First-principles data

## Rh6BaP4 [I4/mmm]
DFT-r2SCAN results
net spin moment: 0.00 μB per atom

## Be4FeV [P-3m1]
DFT-r2SCAN results
net spin moment: 0.00 μB per atom

## Li3V2O5 [P21/m]
r²SCAN+U results
net spin moment: 0.00 μB per atom

## Co3Mg2O6 [C2/m]
DFT-r2SCAN results
net spin moment: 0.00 μB per atom